1. CaTiN2 in Pmmn, (100) surface, 9.0 Å film: HISS electron affinity (EA) 1.44 eV
2. Ba2Au6Ge3(10-10) in #189, slab thickness = 20.5 Å: r2SCAN+SOC (remark: doubtful: it includes the strain energy of another functional's geometry) surface energy 0.55 J/m^2
3. In2MnZr2S6(010) in #12, slab thickness = 5.4 Å: r²SCAN (remark: not the ground state) calculated energy gap 0.33 eV
4. NiV2Se6 in #12, 2D form, thickness of 2 layers: HSE06+D3(BJ) density of electronic states g(E) within roughly 0.2 eV on either side of the Fermi level 0.172 states/eV per atom
5. Ba4BiTeO in #63, neutral Va_Te, relative to the pure elements, supercell of 28 atoms: HSE (remark: doubtful: it includes the strain energy of another functional's geometry) ΔEf 4.42 eV
6. Ba3ScTi2O9 in P-3m1, Bi substituting for Ti, 1 in 4: rMS-RPBEl density of electronic states g(E) within roughly 0.4 eV on either side of the Fermi level 0.326 states/eV per atom, electron spin polarization in an energy window around EF -28.26 %, net magnetic moment of the simulation cell (spin only) 0.983 Bohr magnetons, largest on-site spin moment 0.172 Bohr magnetons
7. kesterite-type Cu2ZnSnS4, Au_Sn, 1 of 4 replaced: optB86b-vdW calculated electronic gap between occupied and empty levels 0.000 eV
8. TaWMo2N4 in #164, neutral H_i, relative to the pure elements, supercell of 32 atoms: rMS-RPBEl (remark: doubtful: it includes the strain energy of another functional's geometry) ΔEf 1.73 eV
9. NbIr2Rh in #123, neutral C_i, 32-atom simulation cell: r²SCAN density of electronic states g(E) within roughly 0.4 eV on either side of the Fermi level 0.441 states/eV per atom
10. Y3Rh2In in #123: PET-MAD-S 1.6 (machine-learned potential) enthalpy of formation -0.82 eV atom⁻¹
11. Zr2ZnSi in #38, neutral Va_Zr (next to 4 Si and 3 Zn), 28-atom simulation cell: HSE density of electronic states g(E) within roughly 0.4 eV on either side of the Fermi level 0.510 states/eV per atom
12. Sr4Zr4O11 in P1, Y substituting for Zr (site 4 of 4), 1 in 8: BLYP calculated largest energy gap near the Fermi level 2.099 eV, calculated electronic gap between occupied and empty levels 0.000 eV
13. BaMnAl3 in #221, K_Ba, 1 of 8 replaced: GGA-PBEsol ΔE_sub 1.57 eV
14. ScPd2Cu in #123, Zn_Cu, 1 of 8 replaced: r²SCAN a-axis length 4.032 Å, unit-cell parameter c 3.704 Å, mean distance between the dopant and its 12 nearest neighbours 2.792 Å, relative change in volume per atom 0.752 %
15. LiMnPt2Sn2 in #115: LDA+SOC density of electronic states g(E) within roughly 0.4 eV on either side of the Fermi level 0.598 states/eV per atom, largest on-site spin moment 3.525 Bohr magnetons, largest orbital moment magnitude on any atom 0.038 Bohr magnetons
16. ScTl2SbTe4 in #10, Pb_Tl (site 1 of 2), 1 of 8 replaced: MS1 calculated electronic gap between occupied and empty levels 0.000 eV